Simulation summary

At the SCAN level, In2TeP (#74) shows a DOS near EF (about ±0.2 eV) of 0.222 states/eV per atom. At the PBEsol level, ordered Ga1.5Al0.5O3 (#8) ([010] axis strained uniaxially by +1%) shows a hole eff. mass (directional harmonic avg.) of 3.986 m₀, a strain-induced change in total energy of 0.816 meV atom⁻¹ and a stress along the uniaxial loading direction (positive for tension) of 2.714 GPa. At the PBEsol level, ordered Sr2Hg0.5Cd0.5Ge (#166) (external pressure of 1 GPa) shows a ΔV/V0 of -2.488 %. According to PBE, LuLaO2S (#156) (biaxially strained by +0.75% in the (0001) plane) has a min. optical phonon freq. at Γ (imag. as negative) of 45.03 cm^-1.